Computed values

rev-vdW-DF2 run on amorphous SiO2 with a surface OH density of 4.1 nm⁻², band of the twist of SiH2 bonded to I and O (one mode per cell) at the reacting site after the step O-H* + SiH2I2 → O-SiH2I* + HI, cell area 1.5 nm² (remark: not checked against measurements; one small patch, and a learned potential made the glass; the product may have lower forms) finished: infrared intensity (per cell, field normal to the surface) = 15 km/mol